Simulation summary

clean AlN(10-10), etch step *NH2 + *NH → *N + NH3(g) (NH3 forming from NH2 and a neighbouring NH; once the site has reacted with 3 HCl), 0.93 nm² cell | r2SCAN+rVV10 (remark: not checked against measurements; the initial surface may have a lower form) | activation barrier 3.17 eV | energy barrier of the back reaction from the adsorbed products 0.33 eV
near-interface V_N, Si3N4 on the polar faces of Al0.25Ga0.75N, 2.3 Å into the amorphous Si3N4 from interface 2, the N face, (000-1), of Al0.25Ga0.75N against Si3N4, at a site bonded to 3 Si | r2SCAN (remark: one site in one model; one charge is only metastable; the glass itself may hold the carrier; the defect moves or rebonds away from this site; includes a wider rearrangement of the stack; a lower state of another sort isn't counted; not converged with the cell's size; the same calculation in HSE06 missed its lab check) | defect transition level (+3/+2) above E_V of Al0.25Ga0.75N 3.64 eV
ion-pair production in the gas phase (e + CH2FI → CHFI⁺ + H⁻ + e) | r2SCAN-D4//ωB97X-D3(BJ) (remark: not checked against measurements) | 0 K thermochemical threshold energy 11.47 eV
amorphous InGaZnO4, O atom (bonded to 1 Ga and 3 Zn at 1.83 to 2.13 Å), defect-free, quenched sample 5 | r2SCAN with semicore states (remark: such values missed their lab check; a learned potential made the glass) | ¹⁷O quadrupole coupling constant (C_Q) -4.02 MHz
monoclinic CuAl (space group No. 12), Co_Al, the 4i Al site whose nearest neighbor is Cu at 2.50 Å, cell with β = 125° | RPBE + defect scattering theory (remark: not checked against measurements; the functionals differ widely) | Δρ_0,avg/c in the dilute limit 17.1 μΩ cm per at.%
rutile TiO2, Ir_Ti | r2SCAN (remark: the spin is unsure) | unpaired electron number in the q = +2 state 3 | unpaired electron number in the q = +1 state 2 | unpaired electron number in the q = 0 state 1 | unpaired electron number in the q = -1 state 0.0 | local magnetic moment on the Ir atom in charge state +2, within its PAW sphere 1.50 μB | local magnetic moment on the Ir atom in charge state +1, within its PAW sphere 1.10 μB
rhombohedral Sb2Te3 (space group No. 166), Al_i, in the growth that favours it most, with chemical potentials relative to the elements of -0.99 eV for Al | r2SCAN+rVV10 with HSE06 band edges (remark: an unsure finite-size correction; a lower state may be missing; not checked against measurements) | energy of formation for net charge +3 with the electron chemical potential at the VBM 0.93 eV | energy of formation for net charge +1 with the electron chemical potential at the VBM 1.14 eV | formation energy with the Fermi level at midgap 1.36 eV
α-Al2O3 (space group No. 167), C_Al–V_Al, charge +2, spin 2, about C1 symmetry, nucleus: Al with 6 O at 1.89 to 1.94 Å, part of the defect, 3.69 Å from the atom with the most spin | r2SCAN on HSE06 geometries (remark: the ground state is unsure; the isotropic part lacks core polarization) | ²⁷Al isotropic hyperfine coupling constant -0.28 MHz | ²⁷Al anisotropic hyperfine constant b (A∥ = a + 2b) 0.17 MHz